formula & space group & case & functional & remark & result \\
\hline
bond scission of adsorbed CH3CH that gives CH3C* and H* on ruthenium (0001) & - & - & rev-vdW-DF2 & - & C-H distance in the transition state (breaking bond) 1.43 Å; magnitude of the transition state's imaginary frequency (rigid slab) 470 cm-1; net Bader charge on the adsorbate in the transition state -0.39 e; zero-point correction to the forward barrier -0.06 eV \\
Ge & - & Al at an interstitial site, charge +1 & hybrid DFT (HSE06) & from a small supercell, whose images affect the defect strongly & on-site force constant of Al (in any direction) 6.1 eV/Å² \\
N_O substitution in the TaN(001)/amorphous Al2O3/TaN(001) sandwich containing 4.8 extra O per nm² & - & 2.1 Å from the electrode's outer plane at interface 1, at a site bonded to 2 Al + 1 Ta, 8.0×10¹³ per cm² & DFT (r2SCAN) & one site in one model & number of Bader electrons that the electrode gains from the defect -0.21; length of the N atom's shortest bond, to Ta 1.79 Å; Bader charge of the N atom -1.70 e \\
Mo adatom on Ag(2 ML)/Mo(110), pseudomorphic & - & - & transition-state theory on PBEsol with r2SCAN+rVV10's prefactor & not checked against measurements; the added element's arrangement is assumed; the prefactor is assumed, and may be tenfold off & rate per path of exchange with a surface atom (25 °C) 0.022 s⁻¹; rate per path of exchange with a surface atom (100 °C) 14 s⁻¹; rate per path of exchange with a surface atom (250 °C) 23000 s⁻¹; rate per path of exchange with a surface atom (400 °C) 1.4e+06 s⁻¹ \\
an O vacancy near the interface of amorphous SiO2 on amorphous InGaZnO4 (model 2) & - & 1.8 Å into the amorphous SiO2 from interface 1, total charge 0, reaction: Si-Si + a free H atom → Si• + H-Si, or a bridge of H & RPBE & one path at one site in one model; may include a change elsewhere in the stack; not checked against measurements & forward barrier 0.06 eV; reverse barrier 2.14 eV; reaction energy (final less initial state) -2.08 eV \\
SiO2 on Si0.75Ge0.25(001) pseudomorphic to Si & - & Si atom (bonded to 1 O at 1.68 Å and 3 Si at 2.38 to 2.59 Å; 1.4 Å from the defect's centre; 0.4 Å into the Si0.75Ge0.25 from the interface) at an O vacancy (charge 0; 0.7 Å into the amorphous SiO2 from the interface) in a stack & PBEsol ΔSCF on HSE06 geometries & atoms' shifts narrowly missed their lab check; one small model of the interface; the alloy is an ordered stand-in; the frozen core made Si's shifts 12% too large in test molecules & core-level Si 2p binding-energy shift (relative to the same atom without the defect) -0.41 eV; initial-state part of the Si 2p shift (relative to the same atom without the defect) -0.07 eV; final-state (screening) part of the Si 2p shift (relative to the same atom without the defect) -0.34 eV \\
one Rh atom on free-standing monolayer 1T-ZrS2 with one S vacancy in the upper face & - & - & rev-vdW-DF2 on r2SCAN+rVV10 geometries & not checked against measurements & barrier to pass through the sheet from where it lands (from above) 1.01 eV; barrier to pass through the sheet from where it lands (from below) 1.73 eV \\
low-density a-InGaZnO4 (ρ = 5.53 g/cm³) & - & O vacancy (charge +1; the missing O was bonded to 1 In and 2 Ga; nearest metals Ga at 1.7 Å, In at 1.8 Å, Ga at 2.5 Å, Zn at 3.4 Å and In at 3.4 Å) & LAK on r2SCAN geometries & not checked against measurements; a learned potential made the glass; this form is never the stable one in HSE06 & standard deviation of the whole ESR pattern from In, Ga and H hyperfine splittings 126.5 mT; standard deviation of the whole ESR pattern from In, Ga and H hyperfine splittings (without the nucleus that adds most) 49.8 mT; participation ratio of the spin (as a share of a cell of about 170 atoms) 0.051 \\
Al-on-In substitutional defect near the amorphous HfO2/amorphous In2O3 heterointerface & - & 3.0 Å into the amorphous In2O3 from interface 1 & hybrid DFT (HSE06) & one site in one model; the glass itself may hold the carrier; this method missed its lab check & transition level above valence band of amorphous In2O3 (+2/0) 1.58 eV \\
the reaction SiCl2CH3* → SiClCH3* + Cl* on Ni/Si-terminated NiSi(111) & - & - & r2SCAN+rVV10//rev-vdW-DF2 & not checked against measurements & reaction energy (each species adsorbed separately) -0.61 eV \\
gas-phase dissociative ionization e⁻ + Cu(NHMe) → Cu⁺ + NHMe + 2 e⁻ & - & - & r2SCAN-D4//ωB97X-D3(BJ) & not checked against measurements & thermochemical threshold energy at 0 K 10.45 eV \\
3C-SiC & - & N at an interstitial site, in its lowest form at each charge & DFT (r2SCAN) & not checked against measurements & lowest principal value of the elastic dipole (positive if it expands the crystal) (charge +2, Fermi level at the valence band top) 10.0 eV; middle principal value of the elastic dipole (positive if it expands the crystal) (charge +2, Fermi level at the valence band top) 12.0 eV; highest principal value of the elastic dipole (positive if it expands the crystal) (charge +2, Fermi level at the valence band top) 22.1 eV \\
AlAs & - & Li substitutional on Al, charge -2 & DFT (r2SCAN) & - & distance from Li to As (the 4 nearest As) 2.46 Å; stretching force constant between Li and As (the 4 nearest As) 2.9 eV/Å² \\
perovskite-type SrTiO3 in which tin replaces 4 of the titanium atoms in 8 formula units & - & one quasi-random cell, stress-free, space group Cc, pseudocubic axes a ≤ b ≤ c, single domain at 0 K and fixed strain & r2SCAN+rVV10 with PBEsol's Born charges and ε∞ & this method missed its lab check; a very soft mode makes the permittivity uncertain along one axis; the cell is polar, so this may be a frozen ferroelectric's response; omits the quantum motion that keeps real SrTiO3 non-polar & lowest principal static permittivity 31.8; middle principal static permittivity 39.3; highest principal static permittivity 137 \\
N_O-H complex near the a-HfO2/a-InGaZn4O7 interface & - & 0.5 Å into the amorphous InGaZn4O7 from interface 1 & hybrid DFT (HSE06) & one site in one model; a metastable level; the glass itself may hold the carrier; the passivant doesn't stay bonded at the defect; its depth differs with its charge; this method missed its lab check & transition level above valence band of amorphous InGaZn4O7 (+2/+1) 2.05 eV \\
reaction 3 Ir(CH2CHCH2)3(g) + 5/2 Si2H6(g) → Ir3Si5(s) + 9 CH3CHCH2(g) + 3 H2(g) & - & - & ωB97M-V with measured sublimation enthalpies and rev-vdW-DF2's formation energy of the solid & this method missed its lab check & reaction enthalpy at 298 K -12.29 eV \\
NiAl(110) (clean surface) & - & surface Al atom (bonded to 6 Ni and 2 Al, and to Cl of the adsorbate; 0.2 Å above the adsorbate-free surface's top heavy atom; one of 2 alike) beside intact adsorbed MoO2Cl2, coverage 1.08 per nm² & r2SCAN on r2SCAN+rVV10 geometries & - & Bader charge of Al (ground state) 1.76 e; Bader charge of Al (with the core hole, counting its charge) 0.36 e \\
amorphous Al2O3 with 7.2 OH per 100 Å² of surface & - & full inhibitor layer of hexanethiol (bound by HexSH + OH* → C6H13S* + H2O), 1.11 nm² cell, 4.5 molecules per nm² & optB88-vdW//r2SCAN+rVV10 & r2SCAN+rVV10 missed its lab check on layers' densities and losses; one patch of a glass that a learned potential made; the slab has a lower form & mean reaction energy per molecule -0.25 eV; reaction energy of putting back the most weakly held molecule -0.37 eV \\
the gas-phase dissociative ionization e⁻ + WF5(NHtBu) → WF4(NHtBu)⁺ + F + 2 e⁻ & - & - & PBE0-D3(BJ)//ωB97X-D3(BJ) & not checked against measurements & thermochemical threshold energy at 0 K 12.05 eV \\
monoclinic Al7BN8 & Cm & Ta substitutional on B, an ordered alloy, in the growth that favours it most, with chemical potentials relative to the elements of -0.86 eV for Ta and -0.91 eV for B & r2SCAN with HSE06 band edges & the host itself is unstable; the chemical potentials are unsure; not converged with the cell's size; not checked against measurements & formation energy with Fermi level at valence band top (charge +2) -5.67 eV; formation energy with Fermi level at valence band top (charge +1) -2.55 eV; formation energy with Fermi level at valence band top (charge 0) 1.18 eV; formation energy with Fermi level at valence band top (charge -1) 6.01 eV; formation energy with Fermi level at valence band top (charge -2) 11.15 eV; formation energy with Fermi level at valence band top (charge -3) 16.55 eV \\
bare Cu(110) & - & recoil ejection of Cu from the surface, kick along the outward normal to the Cu atom, which has 7 Cu-Cu bonds to the surface and is outermost, 0.72 nm² cell at 0 K, one trajectory after a recoil of 4.723 eV & r2SCAN molecular dynamics & - & magnetic moment within the Cu's atomic spheres (at 154.33 fs) 0.26 μB \\
C40 NbSi2 & P6222 & - & r2SCAN + Boltzmann transport with electron-phonon scattering & this method missed its lab check on Hall coefficients for a constant mean free path & ordinary weak-field Hall coefficient at 295 K (negative if electron-like) (field along a) -2.73 ×10⁻¹⁰ m³/C; ordinary weak-field Hall coefficient at 295 K (negative if electron-like) (field along c) 3.78 ×10⁻¹⁰ m³/C; ordinary weak-field Hall coefficient at 295 K (negative if electron-like) (averaged over directions) -0.555 ×10⁻¹⁰ m³/C; phonon-limited Hall mobility at 295 K (from the means over directions) 1.8 cm²/(V s) \\
AlN (wurtzite), Gd content 8.33% of cation sites & - & (0001) film at +3% biaxial strain, one quasi-random Al44Gd4N48 cell, uniform polarization reversal through the layered hexagonal structure & DFT-PBEsol & - & spontaneous polarization (half the charge switched along c) 110.7 μC/cm² \\
F on O's site in amorphous In-Zn oxide (In:Zn = 5:1) & - & mean over sites, Fermi level at the conduction band minimum, against ½F2 and ½O2 & HSE06 (relaxed in HSE06) & a learned potential made the glass; not checked against measurements; some sites trap no further electrons & formation energy (charge +1) -1.63 eV \\